With HSE06 at r²SCAN's lattice, we obtain for the H–vacancy complex (Hᵢ–v_{Si}) in c-Si (charge state 0, Cs symmetry) a bond length H-Si (at the defect, 64-site cell, one k-point) of 1.493 Å.